Computed values

monoclinic Al₇BN₈ in Cm, monoclinic, cerium on the aluminum site, an ordered alloy, on the 4b site with 4 N neighbours at a mean 1.90 Å / HSE06 / d_min(Ce–N), q = -1 2.23 angstrom / displacement of Ce from the lattice site in charge state -1 0.27 angstrom / d_min(Ce–N), q = -2 2.25 angstrom / displacement of Ce from the lattice site in charge state -2 0.27 angstrom